trigonal ordered Ga<sub>0.5</sub>Al<sub>0.5</sub>As (space group P3m1)
functional: GGA-PBE
elastic stiffness c33: 137.3 GPa
elastic stiffness c44: 31.61 GPa
ν<sub>VRH</sub>: 0.247
empirically predicted hardness H<sub>V</sub>: 5.840 GPa
longitudinal acoustic velocity (polycrystalline average): 5.177 km s⁻¹
v<sub>t</sub> (polycrystal): 3.002 km s⁻¹